We ran r2SCAN on r2SCAN+rVV10 geometries on a Cl atom (bonded to Si of the surface) of reacted HfCl4 (split into Cl3Hf (on Si) and Cl (on Si)) on bare Si(111), with adatoms and rest atoms (2×2) (coverage 0.65 × 10¹⁴ cm⁻²) (remark: the real surface's full reconstruction is left out; other products may be lower) and found that its ground-state partial charge on Cl from Bader analysis is -0.76 e, its final-state partial charge on Cl from Bader analysis, including the charge of the core hole is -0.04 e and its Bader electrons gained by the adsorbate upon core-hole creation (overestimates the charge transfer) is 0.23. We ran r2SCAN on r2SCAN+rVV10 geometries on a Cl atom (bonded to Mo) of intact adsorbed MoCl5 on pristine RuAl(110) (coverage 1.00 × 10¹⁴ cm⁻²) (remark: at best metastable, as a reacted form is lower) and found that its ground-state partial charge on Cl from Bader analysis is -0.49 e. We ran r2SCAN on r2SCAN+rVV10 geometries on a Cl atom (bonded to 3 Mo of the surface; one of 3 alike) of reacted GaCl3 (split into Ga (on Mo) and 3 × Cl (on Mo)) on bare Mo(110) (coverage 0.89 per nm²) (remark: other products may be lower) and found that its ground-state partial charge on Cl from Bader analysis is -0.64 e, its final-state partial charge on Cl from Bader analysis, including the charge of the core hole is -0.12 e, its Bader electrons gained by the adsorbate upon core-hole creation (overestimates the charge transfer) is 0.58 and its range of initial-state Cl 2p3/2 core-level shifts among like atoms (max − min) is 0.12 eV. When chlorine in an interstitial position (Cl_i) in iridium in Fm-3m, No. 225 (lowest-energy site, Cl coordinated by 4 Ir) is calculated with r²SCAN, the Bader charge on Cl is -0.28 e and the chlorine atomic volume V from Bader partitioning is 10.4 Å³. When a Cl atom (in Cl4Mo; bonded to Mo, and to Al of the surface; Cl-Mo 2.63 Å, Cl-surface Al 2.23 Å) of the adsorbed product of the step MoCl5 → MoCl4* + Cl* on bare α-Al2O3(0001) (coverage 0.73 per nm²) is calculated with r2SCAN on r2SCAN+rVV10 geometries (remark: the product may have lower forms), the ground-state partial charge on Cl from Bader analysis is -0.69 e, the final-state partial charge on Cl from Bader analysis, including the charge of the core hole is 0.01 e and the Bader electrons gained by the adsorbate upon core-hole creation (overestimates the charge transfer) is 0.24. We ran r2SCAN on r2SCAN+rVV10 geometries on a Cl atom (in Cl3W; bonded to W, and to Ru of the surface) of the adsorbed product of the step WCl4* → WCl3* + Cl* (earlier: WCl5 dissociates at its bond to Cl) on clean (0001) surface of ruthenium (coverage 0.99 × 10¹⁴ cm⁻²) (remark: the product may have lower forms) and found that its ground-state partial charge on Cl from Bader analysis is -0.51 e, its final-state partial charge on Cl from Bader analysis, including the charge of the core hole is -0.02 e and its Bader electrons gained by the adsorbate upon core-hole creation (overestimates the charge transfer) is 0.76. When a Cl atom (bonded to Mo, and to In of the surface) of intact adsorbed MoO2Cl2 on bare a-InGaZnO4 (coverage 0.86 × 10¹⁴ cm⁻²) is calculated with r2SCAN on r2SCAN+rVV10 geometries (remark: one small patch, and a learned potential made the glass; partly dissociated, with a bond stretched by over 18%; at best metastable, as a reacted form is lower), the ground-state partial charge on Cl from Bader analysis is -0.63 e, the final-state partial charge on Cl from Bader analysis, including the charge of the core hole is 0.04 e and the Bader electrons gained by the adsorbate upon core-hole creation (overestimates the charge transfer) is 0.24. We ran r2SCAN on r2SCAN+rVV10 geometries on a Cl atom (in Cl3Hf; bonded to Hf; accepting an H bond from N; one of 3 alike) of the adsorbed product of the step N-H* + HfCl4 → N-HfCl3* + HCl on fully NH-covered TiN(111), with NH on the N sites that continue the bulk lattice (coverage 1.08 × 10¹⁴ cm⁻²) (remark: an idealized termination; the product may have lower forms) and found that its ground-state partial charge on Cl from Bader analysis is -0.66 e, its final-state partial charge on Cl from Bader analysis, including the charge of the core hole is 0.03 e, its Bader electrons gained by the adsorbate upon core-hole creation (overestimates the charge transfer) is 0.44 and its range of initial-state Cl 2p3/2 core-level shifts among like atoms (max − min) is 0.28 eV.